Computed values

CuAlO2 (cuprous aluminate) (space group P4/mmm, no. 123) by r2SCAN+D3(BJ) => average Fermi velocity 1.785 10⁵ m/s
CdMnO2 (space group C2/m, no. 12), uniaxial [100] strain of -0.8% by PBE+U => largest local magnetic moment (spin contribution) 4.660 μB
Ba2HgZnO4 (space group P4/mmm, no. 123) by PBE => polycrystalline shear modulus in the Voigt-Reuss-Hill approximation 22.31 GPa, Hill-averaged Young's modulus 58.44 GPa, single-crystal elastic constant C11 101.7 GPa, single-crystal elastic constant C12 48.26 GPa, single-crystal elastic constant C13 22.49 GPa, single-crystal elastic constant C33 80.92 GPa
h-tungsten(VI) oxide (space group P6/mmm, no. 191) by PBE => bulk modulus 177 GPa [experiment: WO3 (P21/c): bulk modulus = 27 GPa]
SnSSe (space group P-3m1, no. 164), -2.4% isotropic strain within the (0001) plane by r2SCAN+D3(BJ) => lowest optical-branch frequency at the BZ center (negative for an imaginary mode) 23.39 cm-1, average high-frequency dielectric constant 7.744
GaAl2BN4 (space group Pm, no. 6), external pressure of 6 GPa by PET-OMat-S (machine-learned potential) => volume 9.4 Å3/atom
VTa2NbN4 (space group P3m1) by PET-OMAD-S (machine-learned potential) => volume 12.2 Å3/atom
1T-hafnium diselenide (space group P-3m1, no. 164), strained +1.5% in shear between [11-20] and [0001] by PET-OMat-S+D3(BJ) (machine-learned potential) => lowest optical-branch frequency at the BZ center (negative for an imaginary mode) 87.81 cm-1